indium(III) phosphide (InP), Sn_In–O_P complex, charge 0, atom: In with 1 O at 2.17 Å and 3 P at 2.55 to 2.59 Å, 2.2 Å from the defect / HSE06 ΔSCF on r²SCAN geometries (remark: such values missed their lab check, which had only other elements; one k-point can split like atoms by about 0.3 eV) / ΔBE(In 3d) vs. defect-free bulk 0.20 eV
layered hexagonal GaN co-doped with 8.33 cat% Mg and 8.33 cat% Ti, held flat, lattice-matched in plane to wurtzite (0001), biaxially strained by -2%, one SQS supercell (Ga40Mg4Ti4N48) / r²SCAN+rVV10 (remark: not checked against measurements) / total energy difference with respect to the wurtzite-phase film 574.0 meV per formula unit
single Co adatom on Cu(100) covered by one pseudomorphic Zn layer / r²SCAN+rVV10 (remark: the adatom is metastable, as it's lower once it enters or rearranges the surface; the adatom is partly embedded, or the surface buckles under it; the added element's arrangement is assumed) / nearest-neighbor Zn distance at the lowest-energy site 2.43 Å / adatom height at the lowest-energy site, relative to the outermost atom of the clean surface 1.58 Å / Bader partial charge at the energetically preferred site 0.01 e / abs(m_s) of the adatom from Hirshfeld partitioning, lowest-energy adsorption site 2.07 μB
polar orthorhombic ZrO2 (space group Pca2_1) with 6.25% of the cations replaced by Zn and 6.25% by Mo, 0 GPa, Zr28Zn2Mo2O64 quasirandom supercell, single configuration, single domain, 1-axis on the long axis, 3-axis on the polarization vector as defined from cubic fluorite / r²SCAN (remark: not checked against measurements) / stiffness tensor element c44 74 GPa / stiffness tensor element c55 58 GPa / stiffness tensor element c66 93 GPa
(V_N + 2F) defect near the interface of Si3N4 on the polar surfaces of Al0.25Ga0.75N, Al0.25Ga0.75N side of interface 1 with Si3N4 (Al0.25Ga0.75N(0001), metal polarity), distance 1.4 Å / HSE (remark: one site in one model) / total spin moment in charge state 0 1 μB / Hirshfeld spin population of the most spin-polarized atom, Ga, charge state 0 0.33 μB
Zn4SeS3 (P-43m, no. 215), Ti_i, ordered alloy, chemical potentials referenced to the elemental phases / r²SCAN with HSE06 band edges (remark: a lower state may be missing; not checked against measurements) / formation energy ΔE_f with the Fermi level at the center of the bandgap 1.27 eV / defect charge state q (E_F at midgap) 2 e
Ga-Zn-O in the amorphous phase (Ga:Zn at. ratio 1:2), Zn atom (bonded to 3 O; to 4 O without the defect; 2.74 Å from the defect) at an O vacancy (charge +2; the missing O was bonded to 1 Ga and 3 Zn; nearest metals Zn at 2.5 Å, Zn at 2.7 Å, Zn at 2.8 Å, Zn at 2.9 Å and Ga at 3.0 Å) / HSE06 on r²SCAN geometries (remark: such values missed their lab check; a learned potential made the glass; includes a lasting rearrangement of the glass; the sign means little, as η is near 1) / ⁶⁷Zn NQCC (C_Q) -51.7 MHz
gallium(III) phosphide (GaP), P_Ga, charge -1, spin 1/2, about C3v symmetry, nucleus: Ga with 4 P at 2.35 to 2.37 Å, 3.99 Å from the atom with the most spin, mean of 6 alike / DD-PBE0 on HSE06 geometries / N↑ − N↓ in the atom's Voronoi cell 0.008 electrons
h-boron nitride, V_B–C_N complex, at the measured lattice, charge -1, spin 1/2, about C1 symmetry, nucleus: N with 2 B at 1.47 to 1.59 Å and 1 C at 1.59 Å, 1.59 Å from the atom with the most spin / DD-PBE0 on HSE06 geometries (remark: a lower, rearranged state exists) / ¹⁴N isotropic hyperfine coupling constant -2.46 MHz / ¹⁴N anisotropic hyperfine constant b (A∥ = a + 2b) 3.44 MHz / ¹⁴N nuclear quadrupole coupling constant 3.50 MHz / N↑ − N↓ in the atom's Voronoi cell 0.048 electrons
In-Zn-O in the amorphous phase (In:Zn at. ratio 1:5), O atom (bonded to 3 Zn; 3.21 Å from the defect) at an O vacancy (charge 0; the missing O was bonded to 4 Zn; nearest metals Zn at 1.6 Å, Zn at 1.7 Å, Zn at 1.8 Å, Zn at 2.0 Å and Zn at 3.4 Å) / LAK on r²SCAN geometries (remark: such values missed their lab check; a learned potential made the glass) / ¹⁷O quadrupole coupling constant (C_Q) 4.28 MHz
•As≡Ga2Al dangling bond with an added H, near the Al2O3/GaAs(001) interface with As termination, bottom As-terminated (001) GaAs/Al2O3 interface #2, site 1.0 Å into GaAs / HSE (remark: one site in one model) / total spin moment in charge state +2 0.00 μB
amorphous Ga2O3, O atom (neighbours Ga at 1.84 Å (which has 4 O), Ga at 1.86 Å (4 O), Ga at 1.98 Å (3 O); 2.16 Å from the defect) at an O vacancy (charge 0; the missing O was bonded to 3 Ga; nearest metals Ga at 1.4 Å, Ga at 1.6 Å, Ga at 2.3 Å, Ga at 3.1 Å and Ga at 3.6 Å) / LAK on r²SCAN geometries (remark: such values missed their lab check; a learned potential made the glass) / ¹⁷O quadrupole coupling constant (C_Q) 5.92 MHz / η (EFG) 0.25